Calculated properties

## PbSnSe2 (lead tin selenide) (R-3m, No. 166), neutral Se vacancy, 28-atom cell, μi = μi(pure element)
PET-MAD-S 1.6 (machine-learned potential) results
formation enthalpy: 2.29 eV

## ordered MoS0.25Se1.75 (P3m1, No. 156), neutral H interstitial defect, 36-atom cell, μi = μi(pure element)
LDA results
remark: doubtful: it includes the strain energy of another functional's geometry
formation enthalpy: 0.79 eV

## ordered In0.25Al0.75N (P3m1, No. 156), neutral In vacancy (site 2 of 2), 48-atom cell, μi = μi(pure element)
PBEsol results
formation enthalpy: 5.48 eV

## YSc5N6 (P-3m1), neutral N vacancy (site 3 of 3), 36-atom cell, from the pure elements
PBEsol results
formation enthalpy: 3.22 eV

## PbF4 (I4/mmm), neutral Pb vacancy, 25-atom cell, Pb-rich
PET-OMat-S+D3(BJ) (machine-learned potential) results
formation enthalpy: 11.94 eV

## ordered Ba0.5Sr0.5TiO3 (R3m, No. 160), neutral Ti vacancy (site 1 of 2), 30-atom cell, μi = μi(pure element)
PBEsol results
formation enthalpy: 15.06 eV

## K2TaNbO6 (Pm), neutral O vacancy (site 4 of 5), 30-atom cell, from the pure elements
SevenNet-0+D3(BJ) (machine-learned potential) results
formation enthalpy: 5.02 eV

## Ge7Si5 (Cm, No. 8), neutral Si vacancy (site 4 of 5), supercell of 36 atoms, under germanium-rich conditions
PBE results
formation enthalpy: 2.62 eV

## Ta3NbS8 (Pmm2), neutral N interstitial, 24-atom cell, from the pure elements
optB88-vdW results
remark: doubtful: it includes the strain energy of another functional's geometry
formation enthalpy: 1.12 eV

## Pb2SnTiO6 (lead tin titanium oxide) (P4mm, No. 99), neutral Sn-on-Pb antisite defect (12-fold site), 30-atom cell, μi = μi(pure element)
revTPSS results
remark: doubtful: it includes the strain energy of another functional's geometry
formation enthalpy: 0.29 eV

## Pb3S2Se (P-1, No. 2), neutral Se-on-Pb antisite defect (next to 5 S and 1 Se), 36-atom cell, μi = μi(pure element)
LDA results
remark: doubtful: it includes the strain energy of another functional's geometry
formation enthalpy: 2.45 eV

## ordered In0.4Al0.6As (C2, No. 5), neutral In-on-As antisite defect (site 3 of 3), 40-atom cell, μi = μi(pure element)
PET-OMat-S (machine-learned potential) results
formation enthalpy: 2.86 eV

## Mo-Ir-Cu-Al compound Mo3IrCuAl3 (P3m1, No. 156), neutral Cu-on-Al antisite defect (next to 3 Al, 3 Cu, 1 Ir and 4 Mo), 32-atom cell, μi = μi(pure element)
LDA results
remark: doubtful: it includes the strain energy of another functional's geometry
formation enthalpy: 1.03 eV

## CaCuO2 (P4/mmm), neutral O vacancy, 32-atom cell, from the pure elements
PBEsol results
formation enthalpy: 2.52 eV

## 1T-hafnium disulfide, neutral Hf interstitial, supercell of 27 atoms, under hafnium-rich conditions
SevenNet-l3i5+D3(BJ) (machine-learned potential) results
formation enthalpy: -1.96 eV

## GeIn2Te4, neutral Ge-on-In antisite defect in a sheet, 28-atom cell, μi = μi(pure element)
r2SCAN results
formation enthalpy: 0.92 eV